Computed values

a-SiO2 (4.1 OH/nm²), band of the antisymmetric Si-H stretch of SiH3 bonded to O (one mode per cell) at the reacting site before the step O-H* + O-SiH3* → (O)2SiH2* + H2 (earlier: SiH3(NiPr2) binds at O-H and loses NiPr2 as HNiPr2), cell area 1.5 nm² / r2SCAN+rVV10 (remark: such values missed their lab check in r2SCAN+rVV10; one small patch, and a learned potential made the glass) / harmonic wavenumber 2260 cm-1 / anharmonic wavenumber (Morse estimate) 2184 cm-1 / harmonic wavenumber with D in place of H 1634 cm-1
amorphous In-Ga-Zn-O (In:Ga:Zn = 1:3:6), O atom (bonded to 2 In, 1 Ga and 1 Zn; 2.98 Å from the defect) at an O vacancy (charge 0; the missing O was bonded to 1 In, 2 Ga and 1 Zn; nearest metals Ga at 1.6 Å, Ga at 1.7 Å, Zn at 1.8 Å, In at 2.8 Å and Ga at 3.2 Å) / LAK on r2SCAN geometries (remark: such values missed their lab check; a learned potential made the glass) / quadrupole coupling C_Q of ¹⁷O -2.51 MHz
Cl substituting for Si at the coincidence interface of tetragonal MoSi2(110) with Si-terminated 3C-SiC(111), substituting on the most compressed Si site, one solute atom per 0.71 nm², matched at 4:9 surface cells, rotated by 0.1°, SiC strained by -2% and -2.3% / r²SCAN (remark: not checked against measurements; an idealized interface, with no sites tried inside the SiC) / segregation energy from a substitutional site in bulk MoSi2 (negative if bound) -1.00 eV
clean Cu(111), Hf atom (bonded to 2 Cl and 10 C) of intact adsorbed HfCp2Cl2, adsorbed at a surface density of 1.14 × 10¹⁴ per cm² / r2SCAN on r2SCAN+rVV10 geometries (remark: a charge-transfer final state, so the main line may lie higher) / Bader charge of Hf (with the core hole, counting its charge) 1.92 e / adsorbate's gain of Bader electrons with the core hole (which overstates the charge transfer) 0.87
ZrCp(NMe2)3 adsorbed on amorphous Al2O3 with 7.2 OH per nm², coverage 0.45 per nm², intact / r2SCAN+rVV10 (remark: one small patch, and a learned potential made the glass; the surface is metastable, as it has a lower form; at best metastable, as a reacted form is lower in r2SCAN+rVV10; a bond of the surface opens) / shortest bond from adsorbate N to surface Al 1.98 Å / shortest hydrogen bond (O-H···N, from the surface's H to the acceptor) 1.90 Å / largest change in Zr-N bond length on adsorption 0.297 Å / largest change in Zr-C bond length on adsorption -0.063 Å / largest change in C-N bond length on adsorption 0.036 Å
sinoite (disilicon dinitride oxide), point defect V_Si, net magnetization 0 μB (q = -2), 1 μB (q = -3), metastable geometry for q = -2 / HSE (remark: a lower electronic state was found; one vibration describes it poorly; such values missed their lab check) / Huang Rhys factor (charge -2, from the geometry of charge -3) 35 / effective phonon energy (charge -2, along the -2/-3 configuration coordinate) 54 meV / Huang Rhys factor (charge -3, from the geometry of charge -2) 160 / effective phonon energy (charge -3, along the -2/-3 configuration coordinate) 22 meV
H2S adsorption on fluorinated monoclinic ZrO2(001), bridging F coverage 7.5 nm⁻², molecularly adsorbed at 0.93 per nm² / RPBE-D3//r2SCAN+rVV10 (remark: not checked against measurements) / adsorption energy (negative if bound) -0.68 eV
amorphous InGaZnO4 quenched at 270 K/ps, Zn atom (bonded to 4 O; 2.99 Å from the defect) at an O vacancy holding one H (charge -1; as H on metal; the missing O was bonded to 2 In and 1 Ga; nearest metals Zn at 1.7 Å, In at 2.0 Å, In at 2.5 Å, Zn at 3.0 Å and Ga at 3.5 Å) / LAK on r2SCAN geometries (remark: such values missed their lab check; a learned potential made the glass; it may ionize in a larger cell; metals trap two of the electrons, and in HSE06 such forms are almost never as stable as charge +1) / quadrupole coupling C_Q of ⁶⁷Zn 23.7 MHz